First-principles data

Calculations on Ti6Zn2CN in Fm-3m with DFT (r2SCAN) yield an interband ε2 (0.5 eV) of 7.3, an interband ε2 (0.75 eV) of 16, an interband ε2 (1 eV) of 16, an interband ε2 (1.25 eV) of 18, an interband ε2 (1.5 eV) of 21 and an interband ε2 (2 eV) of 24.

With DFT (r2SCAN), we obtain for La2NiCu3Si4 in P-4m2 an interband ε2 (0.5 eV) of 26, an interband ε2 (0.75 eV) of 22, an interband ε2 (1 eV) of 14, an interband ε2 (1.25 eV) of 14, an interband ε2 (1.5 eV) of 17 and an interband ε2 (2 eV) of 14.

With DFT (r2SCAN), we obtain for ScNiSn in P-62m an interband ε2 (0.5 eV) of 1.6, an interband ε2 (0.75 eV) of 8.2, an interband ε2 (1 eV) of 37, an interband ε2 (1.25 eV) of 30, an interband ε2 (1.5 eV) of 28 and an interband ε2 (2 eV) of 23.

With DFT (r2SCAN), we obtain for Sc3Cu4Zn2 in C2/m an interband ε2 (0.5 eV) of 117, an interband ε2 (0.75 eV) of 73, an interband ε2 (1 eV) of 38, an interband ε2 (1.25 eV) of 28, an interband ε2 (1.5 eV) of 21 and an interband ε2 (2 eV) of 11.